HSE06-D3//r²SCAN+rVV10 run on BrF₃ adsorbed on hydroxylated α-cristobalite SiO₂(101) with 4.9 single Si–OH groups per nm², adsorbed without dissociation, 0.61/nm² (remark: the same calculation in r2SCAN+rVV10 missed its lab check) finished: E_ads (negative for stable adsorption) = -0.83 eV
rev-vdW-DF2//r²SCAN+rVV10 run on HF adsorbed on H-terminated Si(111), with one H on each top Si atom, adsorbed without dissociation, 0.87/nm² (remark: not checked against measurements) finished: E_ads (negative for stable adsorption) = -0.13 eV
optB88-vdW//rev-vdW-DF2 run on HCN(ads) on Rh(111) (remark: the same calculation in rev-vdW-DF2 missed its lab check) finished: adsorption energy (negative values indicate binding) = -1.42 eV, reaction energy to form it from the gases CH₄, NH₃ and H₂ = 1.68 eV
rev-vdW-DF2//r²SCAN+rVV10 run on Br2 adsorbed on hydroxylated monoclinic HfO2(-111), with 2.3 terminal OH and 2.3 bridging OH per nm², coverage 0.76 per nm², intact (remark: not checked against measurements) finished: E_ads (negative for stable adsorption) = -0.83 eV
optB88-vdW//rev-vdW-DF2 run on CO₂(ads) on Ru(0001) (remark: the same calculation in rev-vdW-DF2 missed its lab check) finished: adsorption energy (negative values indicate binding) = -0.45 eV, reaction energy to form it from the gases H₂O, CH₄ and H₂ = 1.42 eV
r²SCAN+rVV10 run on C₂F₆/hydroxylated α-Al₂O₃(0001), bridging OH density 15.3 nm⁻², adsorbed without dissociation, 0.73/nm² (remark: not checked against measurements) finished: E_ads (negative for stable adsorption) = -0.30 eV
rev-vdW-DF2//r²SCAN+rVV10 run on CoCp2 adsorbed on hydroxylated wurtzite ZnO(10-10), with 3.0 terminal OH, 3.0 bridging OH and 3.0 H2O per nm², coverage 0.75 per nm², intact (remark: not checked against measurements; the gap nearly closes, so it's sensitive to the cell and method) finished: E_ads (negative for stable adsorption) = -0.76 eV
RPBE//rev-vdW-DF2 run on Al(CH3CH(CH2)CH3)3 adsorbed on Al-terminated θ-CuAl2(001) precovered with 1.6 CH3CH(CH2)CH3 per nm², simulation cell of 1.83 nm² in the surface plane (remark: the same calculation in rev-vdW-DF2 missed its lab check on clean surfaces; the layer rearranges into a lower form than its reference; an adsorbed state may be short-lived; it may split as it lands) finished: adsorption energy (negative values indicate binding) = 0.57 eV
HSE06-D3//r²SCAN+rVV10 run on Mo(NMe2)4 adsorbed on β-Si3N4(0001) with 6.0 NH2 and 6.0 NH per nm², adsorbed without dissociation, 0.67/nm² (remark: not checked against measurements) finished: E_ads (negative for stable adsorption) = -0.71 eV
rev-vdW-DF2 run on ZrCp(NMe2)3 adsorbed on Mo(110), with half a layer of O in threefold hollows (2×1), coverage 0.89 per nm², intact (remark: not checked against measurements; at best metastable, as a reacted form is lower in r2SCAN+rVV10) finished: E_ads (negative for stable adsorption) = -1.71 eV
ωB97M-V//r²SCAN+rVV10 run on Ti(OiPr)4 adsorbed on 4H-SiC(0001), with one OH on each top Si atom, coverage 0.56 per nm², intact (remark: not checked against measurements; an idealized termination) finished: E_ads (negative for stable adsorption) = -1.25 eV
vdW-DF2 run on CoCp(CO)2 adsorbed on bare NiAl(110), adsorbed without dissociation, 1.08/nm² (remark: the same calculation in r2SCAN+rVV10 missed its lab check) finished: E_ads (negative for stable adsorption) = -0.53 eV
rev-vdW-DF2 run on SiMe3(OEt) adsorbed on bare TiN(100), adsorbed without dissociation, 0.86/nm² (remark: the same calculation in r2SCAN+rVV10 missed its lab check) finished: E_ads (negative for stable adsorption) = -0.87 eV
r²SCAN+rVV10//rev-vdW-DF2 run on SiH3N(CH3)2 adsorbed on Ni/Si-terminated NiSi(111) precovered with 2.6 Si per nm², 1.16 nm² cell (remark: the same calculation in rev-vdW-DF2 missed its lab check on clean surfaces) finished: adsorption energy (negative values indicate binding) = -1.01 eV
rev-vdW-DF2//r²SCAN+rVV10 run on SiH2(NHtBu)2 adsorbed on hydroxylated monoclinic ZrO2(-111), with 4.5 bridging OH per nm², adsorbed without dissociation, 0.75/nm² (remark: not checked against measurements; a bond of the surface opens) finished: E_ads (negative for stable adsorption) = -1.46 eV